Q: What does DFT-PBE give for Fe$_{2}$CoNi(110) (#123) (6.2 Å film)?
A: The mean NN distance is 2.412 Å, the film thickness measured between the outermost atomic centers is 4.183 Å and the separation of the closest pair of atoms is 2.357 Å.

Task: estimate the DFT-PBEsol result for the (11-20) surface of K2ClBr (R-3m) (6.8 Å film).
Answer: mean NN distance 3.122 Å, film thickness measured between the outermost atomic centers 4.656 Å and separation of the closest pair of atoms 3.086 Å

Task: estimate the DFT-PBE result for the (110) surface of FeCoPd2 (Pmmm) (4.4 Å film).
Answer: mean NN distance 2.501 Å, film thickness measured between the outermost atomic centers 2.337 Å and separation of the closest pair of atoms 2.382 Å

Task: estimate the DFT-PBEsol result for MgCd$_{3}$S$_{2}$Se$_{2}$(010) (#8) (8.4 Å film).
Answer: mean NN distance 2.481 Å, film thickness measured between the outermost atomic centers 6.998 Å and separation of the closest pair of atoms 2.392 Å

Task: estimate the PBE+D3(BJ) result for a two-dimensional structure of ScSb$_{3}$SeTe$_{5}$ (#8) (1 layer).
Answer: mean NN distance 2.861 Å, geometric thickness (center to center of the outermost atoms) 7.533 Å, lattice constant a 4.089 Å and length of lattice vector b 14.19 Å

Task: estimate the DFT-PBE result for the (010) surface of LiInSe2 (Pna21) (8.6 Å film).
Answer: mean NN distance 2.540 Å, film thickness measured between the outermost atomic centers 6.997 Å and separation of the closest pair of atoms 2.466 Å

Q: What does DFT-PBEsol give for a two-dimensional structure of Fe$_{4}$Se$_{3}$S (remark: doubtful)?
A: The mean NN distance is 2.189 Å, the geometric thickness (center to center of the outermost atoms) is 2.767 Å, the lattice constant a is 5.097 Å, the S–neighbour distance averaged over the 4 closest atoms is 2.134 Å and the Se–neighbour distance averaged over the 4 closest atoms is 2.279 Å.

Q: What does DFT-PBE give for the (11-20) surface of HgZnTe2 (R3m) (11.3 Å film)?
A: The mean NN distance is 2.700 Å, the film thickness measured between the outermost atomic centers is 9.786 Å and the separation of the closest pair of atoms is 2.627 Å.